Calculations on the gas-phase dissociative electron attachment e⁻ + AlCl3(PMe3) → AlCl2(PMe3)⁻ + Cl with B2GP-PLYP-D3(BJ)//ωB97X-D3(BJ) (remark: not checked against measurements) yield a 0 K thermochemical threshold energy of 4.06 eV.
Calculations on the gas-phase dissociative electron attachment e⁻ + GaMe → Ga + CH3⁻ with CCSD(T)//ωB97X-D3(BJ) (remark: not checked against measurements) yield a 0 K thermochemical threshold energy of 2.61 eV.
Calculations on the gas-phase dissociative ionization e⁻ + SiHFBr2 → SiHFBr + Br⁺ + 2 e⁻ with ωB97M-V//ωB97X-D3(BJ) (remark: not checked against measurements) yield a 0 K thermochemical threshold energy of 15.75 eV.
With r2SCAN-D4//ωB97X-D3(BJ), we obtain for the gas-phase dissociative ionization e⁻ + Zr(SMe)4 → Zr(SMe)3⁺ (rearranged) + SMe + 2 e⁻ (remark: not checked against measurements) a 0 K thermochemical threshold energy of 9.82 eV.